DFT results

With r²SCAN, we obtain for ordered InP0.4As0.6 (No. 22) a cell length a of 6.027 Å, a lattice parameter b of 6.027 Å and a c lattice constant of 30.14 Å.
Calculations on vanadium at the Os position in OsK2Br6 (No. 87) (1 in every 4 substituted) with r²SCAN yield a cell length a of 7.182 Å, a c lattice constant of 10.86 Å, a mean dopant–neighbour distance over the 6 closest atoms of 2.548 Å and a ΔV/V (per-atom volumes) of 0.732 %.
Calculations on Fe at the Cu position in CuSrGe (No. 187) (1 in every 8 substituted) with r²SCAN yield an electron spin polarization in an energy window around E_F of 6.78 %, a total magnetic moment per cell of 2.689 μB and a max. atomic spin moment m_s of 2.859 μB.
Calculations on WNb (0 0 1) (No. 129) (19.4 Å thick) with r²SCAN yield an E_vac − E_F of 3.91 eV.
With PET-OMAD-S (machine-learned potential), we obtain for Al at the Ga position in MAX-phase GaTi2N (1 in every 8 substituted) a ΔE_sub of 0.22 eV.
With DFT-LDA, we obtain for GaInMn2La6S14 (No. 143) (remark: not the ground state; doubtful: it includes the strain energy of another functional's geometry) a La3MnGaS7–La3MnInS7 mixing energy (P63 endmembers as reference) of 1.694 meV atom⁻¹.
Calculations on a freestanding sheet of Mo4TiS8Se2 with TASK (remark: doubtful) yield an electron affinity (EA) of 5.55 eV.
Calculations on Co4PtAl5 (P4/mmm) with GGA-PBEsol yield a calculated band gap of 0.00 eV.
Calculations on a (100) film of SrPd2P4 (about 10 Å thick (on the ordered crystal's own axes), with Sb for the outermost P) with GGA-PBEsol (remark: doubtful) yield a near-Fermi-level density of states (DOS, window half-width ≈ 0.2 eV) of 0.175 states/eV per atom.
With GGA-PBEsol, we obtain for the (100) surface of Ca4FeO5 (I4/m) (14.7 Å film) a calculated band gap of 0.00 eV.
With MS-PBEl, we obtain for neutral antisite Pt on the Al sublattice in Al3Cu2PtZr3 (No. 157) (supercell of 27 atoms) a near-Fermi-level density of states (DOS, window half-width ≈ 0.4 eV) of 0.642 states/eV per atom.
Calculations on Ga3NbTi4 (1 0 1) (No. 140) (11.2 Å thick) with r2SCAN+D3(BJ)-ATM yield a near-Fermi-level density of states (DOS, window half-width ≈ 0.2 eV) of 0.774 states/eV per atom, an electron spin polarization in an energy window around E_F of -2.64 % and a max. atomic spin moment m_s of 1.236 μB.
Calculations on a neutral Ti vacancy (site 2 of 3) in WTaTi3C5 (No. 160) (supercell of 40 atoms) with r²SCAN (remark: doubtful: the cell's symmetry or starting geometry may have kept it from a lower structure) yield a mean outward NN displacement Δr around the defect of 0.066 Å and a largest host-atom relaxation distance of 0.070 Å.
Calculations on In6P2As3Sb (No. 5) with HSE yield a calculated largest energy gap near the Fermi level of 0.557 eV and a calculated HOMO-LUMO energy gap ΔE_HL of 0.557 eV.
Calculations on Cd2SnPbP3Sb (P1) with r2SCAN-L (remark: doubtful: the gap is so narrow that the bands may be crossed or inverted) yield a calculated band gap of 0.02 eV.
With SCAN+rVV10, we obtain for IrTaHf2 (1 1 0) (No. 123) (9.2 Å thick) (remark: doubtful: it includes the strain energy of another functional's geometry) a surface formation energy of 2.22 J m⁻².